DFT results

Calculations on CsRbPb2Cl3IBr2 (Pmm2, no. 25) with PBE0 yield a calculated VBM–CBM gap of 3.09 eV.

In the lab, bulk SiO2 (α-quartz, P3121) shows a band gap of 8.9 eV. Calculations on the (0001) surface of alpha-quartz SiO2 (P3121) (7.3 Å film) with HSE06@PBE yield a calculated VBM–CBM gap of 5.54 eV.

Calculations on a 2D sheet of SnPtS2Se2 (P2/m, no. 10) (1L) with LDA yield a calculated VBM–CBM gap of 1.10 eV.

With HSE06, we obtain for the Pb4SSe3(110) surface (P4/mmm, no. 123) (15.1-Å-thick slab) a calculated VBM–CBM gap of 1.16 eV.

With PBE, we obtain for a 2D sheet of In2GaAl3Te6 a calculated VBM–CBM gap of 1.60 eV.

With r2SCAN, we obtain for the (100) surface of K2Na3Cl5 (I4/mmm) (4.2 Å film) a calculated VBM–CBM gap of 5.34 eV.

With PW91, we obtain for the MgBe3O4(010) surface (Cm, no. 8) (5.7-Å-thick slab) a calculated VBM–CBM gap of 4.03 eV.

Calculations on a 2D sheet of Pt3S3TeSe2 with GLLB-SC yield a calculated VBM–CBM gap of 2.05 eV.